compound; symmetry; system; theory; remark; result; experiment
SnInAu; #131; Al-for-Sn substitution, 1 of 8 replaced; r²SCAN-L; doubtful: it includes the strain energy of another functional's geometry; substitution energy E_sub -0.1 eV; -
zirconium(IV) oxide (ZrO2); #12; (010) face, 10.4 Å thick layer; PBEsol; -; ionization potential 5.7 eV; -
Rh5W; #38; -; HSE06; -; calculated bandgap 0.0 eV; -
(110) AuPtFe2 surface; #123; 3.8 Å thick layer; PBEsol+SOC; -; electron work function 4.9 eV; -
MgSiPAs; #9; -; HSE06; -; "calculated Eg (direct) 1.862 eV; hole effective mass mh* harmonically averaged over directions 0.308 m_0"; -
Al25Te2P27; Imm2; middle pair; r2SCAN; -; "calculated maximum bandgap in the neighbourhood of the Fermi energy 0.324 eV; calculated HOMO-LUMO gap 0.034 eV"; -
Ni2PtSc3; #123; -; PBEsol; -; calculated bandgap 0.0 eV; -
SnNi2; #194; -; SOGGA; doubtful: it includes the strain energy of another functional's geometry; formation energy -0.3 eV per atom; -
(001) ZnCaO2 surface; #62; 10.7 Å thick layer; HISS; -; ionization potential 7.5 eV; -
Al2MoNbTi; #2; -; PET-OMAD-S (machine-learned potential); -; V/N 16 Å^3/atom; -
(101) InCo2Nb2 surface; #127; 7.0 Å thick layer; HISS; -; calculated bandgap 0.0 eV; -
HgCsFCl2; #11; -; r²SCAN-L; -; "calculated maximum bandgap in the neighbourhood of the Fermi energy 2.752 eV; calculated HOMO-LUMO gap 2.752 eV"; -
(100) Au3Pd4Sc surface; #139; 8.2 Å thick layer; r2SCAN; -; electronic DOS in a window of about ±0.2 eV centered on the Fermi energy 0.234 states/eV per atom; -
UPdGa; P-62m; (10-10) surface, 5.9 Å film; PBEsol; -; "average nearest-neighbor distance ⟨dNN⟩ 2.677 Å; film thickness (nucleus to nucleus) 4.445 Å; minimum atomic pair distance r_min 2.569 Å"; -
Ta2NbAg6; R-3m; -; LDA; -; electronic DOS in a window of about ±0.4 eV centered on the Fermi energy 0.407 states/eV per atom; -
CoNi4Cu5; C2/m; (100) surface, 18.6 Å film; PBEsol; -; total magnetic moment per atom 0.3 μB per atom; -
HfTiSi; P-62m; (10-10) surface, 12.0 Å film; HSE06; doubtful: it includes the strain energy of another functional's geometry; γ_surf 2.6 J/m^2; -
NiCuAg6La4; #42; -; OFR2; -; electronic DOS in a window of about ±0.4 eV centered on the Fermi energy 0.728 states/eV per atom; -
(11-20) ordered Cd0.25Hg0.75Te surface; #160; 11.5 Å thick layer; r²SCAN+D3(BJ)-ATM; -; ionization potential 5.2 eV; -
(110) GaAu3Mg4 surface; #123; 4.6 Å thick layer; PBEsol; -; electron work function 3.9 eV; -
NbPd2; I4/mmm; (110) surface, 11.8 Å film; LDA (VWN); -; electronic DOS in a window of about ±0.2 eV centered on the Fermi energy 0.775 states/eV per atom; -
RuSr2KO5; #71; -; r2SCAN; not the ground state; calculated bandgap 0.7 eV; -
shcherbinaite (divanadium pentoxide); -; Ir-for-vanadium substitution, 1 of 8 replaced; HSE06; -; substitution energy E_sub 7.3 eV; -
(0001) C40 chromium disilicide surface; -; 12.6 Å thick layer; HSE06; -; calculated bandgap 0.4 eV; bulk CrSi2 (P6222): band gap = 0.3 eV (approximate)
Pt2Ti2Mg; #127; -; r²SCAN+SOC; -; electronic DOS in a window of about ±0.2 eV centered on the Fermi energy 0.501 states/eV per atom; -
PtRhYSi2; #67; Lu-for-Y substitution, 1 of 6 replaced; r²SCAN+SOC; -; electronic DOS in a window of about ±0.4 eV centered on the Fermi energy 0.320 states/eV per atom; -
BaPb2C2O6F2; R-3m; sheet, 3 layers; PBEsol; -; ionization potential 5.2 eV; -
PtNbGe; #62; -; MS-B86bl; -; formation energy -0.6 eV per atom; -
(100) RuTiSi surface; #62; 12.1 Å thick layer; r²SCAN+SOC; -; electronic DOS in a window of about ±0.2 eV centered on the Fermi energy 0.691 states/eV per atom; -
magnesium dicarbide (MgC2); #136; Be-for-C substitution, 1 of 32 replaced; DD-r²SCANH; -; "calculated maximum bandgap in the neighbourhood of the Fermi energy 3.417 eV; calculated HOMO-LUMO gap 3.417 eV"; -
(101) TaZr2Ge2 surface; #127; 9.9 Å thick layer; SevenNet-0 (machine-learned potential); -; γ_surf 2.0 J/m^2; -
BiMnCuSe3; #11; -; HISS; not the ground state; largest atomic spin magnetic moment 4.612 μB; -